Calculations on a Zn atom (bonded to 4 O; 3.97 Å from the defect) at an O vacancy (charge +2; the missing O was bonded to 1 In and 2 Ga; nearest metals In at 2.5 Å, Ga at 2.6 Å, Ga at 2.8 Å, Zn at 3.3 Å and Zn at 3.3 Å) in amorphous InGaZnO4 of low density (4.75 g/cm³) with DFT-r2SCAN (remark: not checked against measurements; a learned potential made the glass; without the cell's charged background, about 0.2 eV higher per unit of positive charge; with the core hole its sign may differ) yield a Zn 1s XPS binding energy shift (initial-state approximation) referenced to the mean of all Zn sites in the defect-free film of 0.21 eV and an initial-state contribution to the Zn 1s binding energy shift, referenced to the same atom with no defect present of 0.08 eV.